Calculated properties

Formula & Space group & System & Functional & Remark & Result \\
\hline
θ-aluminum(III) oxide & - & $\mathrm{Hf_{Al}}$–$\mathrm{Vac_{O}}$ complex, lowest-energy structure taken separately for each charge & DD-r2SCAN & not checked against measurements & min eig(P$_{ij}$), elastic dipole tensor, q = -1, E$_F$ − E$_{VBM}$ = 0 (positive for expansion) 5.9 eV; intermediate principal value of the elastic dipole tensor (positive = expansive) for charge state -1, Fermi level at the VBM 6.8 eV; P$_{max}$(q = -1, E$_F$ = E$_{VBM}$), largest eigenvalue of the elastic dipole tensor (positive = expansion) 22.2 eV \\
wurtzite aluminium nitride & P6$_3$mc & $\mathrm{Sc_{Al}}$–$\mathrm{Ti_{Al}}$ complex, lowest-energy structure taken separately for each charge & DD-r2SCAN & not checked against measurements & min eig(P$_{ij}$), elastic dipole tensor, q = +1, E$_F$ − E$_{VBM}$ = 0 (positive for expansion) 12.7 eV; intermediate principal value of the elastic dipole tensor (positive = expansive) for charge state +1, Fermi level at the VBM 13.1 eV; P$_{max}$(q = +1, E$_F$ = E$_{VBM}$), largest eigenvalue of the elastic dipole tensor (positive = expansion) 14.2 eV \\
α-quartz silicon(IV) oxide & P3$_2$21 & $\mathrm{Hf_{Si}}$–$\mathrm{Zr_{Si}}$ complex, lowest-energy structure taken separately for each charge & DD-r2SCAN & the pair may not be bound; not checked against measurements & lowest eigenvalue of the elastic dipole tensor in charge state 0 (positive for lattice expansion) 5.2 eV; intermediate eigenvalue of the elastic dipole tensor in charge state 0 (positive for lattice expansion) 5.9 eV; largest principal value of the elastic dipole tensor in charge state 0 (positive for lattice expansion) 16.6 eV \\
ferroelectric orthorhombic hafnium(IV) oxide & - & $\mathrm{C_{O}}$–$\mathrm{Ta_{Hf}}$ complex, lowest-energy structure taken separately for each charge & DD-r2SCAN & not checked against measurements & min eig(P$_{ij}$), elastic dipole tensor, q = -3, E$_F$ − E$_{VBM}$ = 0 (positive for expansion) 8.7 eV; intermediate principal value of the elastic dipole tensor (positive = expansive) for charge state -3, Fermi level at the VBM 12.7 eV; P$_{max}$(q = -3, E$_F$ = E$_{VBM}$), largest eigenvalue of the elastic dipole tensor (positive = expansion) 25.7 eV \\